Simulation summary

r2SCAN+U predicts that CuCo$_{2}$FeO$_{5}$ (Cmcm) has a calculated direct band gap of 0.57 eV.
HSE predicts that LiBe2AlO4 (R-3m) has a calculated direct band gap of 9.02 eV.
HSE gives Ba2Zn4Mn2As2Te5 (I-4m2) a calculated direct band gap of 0.80 eV and a calculated E$_{g}$^SOC of 0.67 eV.
HSE gives MgHgZn2Te4 (I-4) a calculated direct band gap of 1.78 eV.
HSE gives Cs$_{2}$NaMo$_{3}$O$_{9}$F$_{3}$ (R3) a calculated direct band gap of 4.31 eV.
r2SCAN+rVV10 gives Rh$_{2}$OS$_{2}$ (C2/c) a calculated direct band gap of 0.85 eV.
HSE gives Pd$_{3}$TiO$_{5}$ (P2/m) a calculated direct band gap of 1.02 eV, a calculated E$_{g}$^SOC of 1.01 eV, a mass per unit volume of 7.09 g/cm³ and an E$_{hull}$ (compound itself excluded from the hull) of 45 meV per atom.
r2SCAN+U predicts that La5Ti4OsO18 (R3) has a calculated direct band gap of 1.07 eV.
HSE predicts that LiO$_{2}$ (Cccm) has a calculated direct band gap of 2.80 eV.
r2SCAN+rVV10 predicts that HoGaBr$_{6}$ (P-1) (remark: 4f levels left out) has a calculated direct band gap of 3.51 eV.
HSE gives zinc-blende BeSe (F-43m) a calculated direct band gap of 5.38 eV. When BeSe (F-43m) is measured, the smallest direct gap is 5.5 eV (zincblende, direct gap at zone centre).
HSE gives CoIr$_{2}$Te$_{4}$ (Fd-3m) a calculated direct band gap of 1.19 eV, a mass per unit volume of 9.09 g/cm³ and an E$_{hull}$ (compound itself excluded from the hull) of -13 meV per atom.